Calculated properties

crystal, system, functional, remark, log10(k_f/s⁻¹) at 200 °C, log10(k_f/s⁻¹) at 300 °C, log10(k_f/s⁻¹) at 400 °C
bond cleavage in SiH2I2* forming SiH2I* + I* on Si-terminated tetragonal WSi2(112) after preadsorption of 5.6 I atoms nm⁻², 1.24 nm² cell, harmonic transition-state theory on optB88-vdW//rev-vdW-DF2, "the same calculation in rev-vdW-DF2 missed its lab check on clean surfaces' barriers; the surface itself rearranges; the layer has a lower arrangement that the search missed; the layer rearranges into a higher form than its reference, and a lower one may exist; may include a further rebuilding of the surface", -8.2, -4.6, -2.1